Calculated properties

- FeIr2Ge (Fm-3m): vdW-DF2 near-Fermi-level density of states (DOS, window half-width ≈ 0.2 eV) 1.411 states/eV per atom, Fermi-surface average of vF 2.087 10⁵ m/s, spin polarisation of the electronic states near the Fermi level -60.19 %, maximum site-projected spin moment 2.949 Bohr magnetons
- MnMo7 (P4/mmm): WC near-Fermi-level density of states (DOS, window half-width ≈ 0.2 eV) 0.861 states/eV per atom, spin polarisation of the electronic states near the Fermi level 31.30 %, maximum site-projected spin moment 1.592 Bohr magnetons